{"compound": "FeLiP", "space_group": "P4/nmm", "system": "copper replacing iron (CuFe), 1 in 8", "method": "DFT (PBEsol)", "lattice constant a [Å]": 3.665, "lattice constant c [Å]": 5.875, "mean distance from the doped site to its 4 nearest neighbours [Å]": 2.310, "change in volume per atom [%]": 0.416}
{"compound": "ordered CdS0.6Se0.2Te0.2", "space_group": "R3m", "method": "PET-OMat-S (machine-learned potential)", "remark": "without LO-TO splitting", "highest zone-center phonon frequency [cm-1]": 275}
{"compound": "wurtzite boron arsenide", "method": "DFT (r2SCAN)", "static dielectric constant": 9.2}
{"compound": "ordered PtTe1.25S0.75", "system": "2D slab", "method": "rSCAN", "calculated band gap [eV]": 0.80}
{"compound": "MoNb3Ta2", "space_group": "P-3m1", "method": "DFT (LDA)", "density of states within about 0.4 eV of the Fermi level [states/eV per atom]": 1.064}
{"compound": "BiSnSbTe4", "space_group": "P21/m", "method": "rev-vdW-DF2", "lattice constant a [Å]": 7.642, "lattice constant b [Å]": 4.403, "lattice constant c [Å]": 14.14, "density [g/cm³]": 6.811, "mean distance to the nearest neighbour [Å]": 3.074, "β of the conventional cell [°]": 100.4}
{"compound": "MoW2N3 (10-10) surface", "space_group": "P-62m", "system": "8.6 Å film", "method": "PET-MAD-S 1.6 (machine-learned potential)", "surface energy [J/m2]": 2.19}
{"compound": "AgP2VSe6", "space_group": "C2", "system": "2D slab, 1 layer", "method": "HSE03", "net magnetic moment [μB/atom]": 0.20}